RPBE//r2SCAN+rVV10 predicts that the reaction O-H* + SiHMe(OEt)2 → O-SiHMe(OEt)* + EtOH (first ligand exchange) on amorphous SiO₂ with 4.1 OH/nm² (1.45 nm² cell) (remark: r2SCAN+rVV10 missed its lab check on barriers; one patch of a glass that a learned potential made) has a surface reaction barrier from the adsorbed reactant, E_act of 1.22 eV, a ΔE‡ measured from the infinitely separated reactants of 1.22 eV and an E_a,rev (from adsorbed products) of 1.12 eV.

rev-vdW-DF2//r2SCAN+rVV10 gives the reaction P(SiH3)3(g) + Cl* → P(SiH3)2* + SiH3Cl(g) (exchange with a surface group; the two bonds swap partners) at a surface Si atom on Cl-covered Si(110) (1.25 nm² cell) (remark: not checked against measurements; includes the strain of a crowded layer; the saddle may be that of another motion) a surface reaction barrier from the adsorbed reactant, E_act of 3.25 eV, a ΔE‡ measured from the infinitely separated reactants of 2.85 eV, an E_a,rev (from adsorbed products) of 2.64 eV and an overall activation energy, largest rise from any state to a later one, with desorption included of 3.25 eV.